ordered Si0.5Ge2.5N4 [I-4, #82]
functional: LDA
ΔEf: -0.6 eV atom⁻¹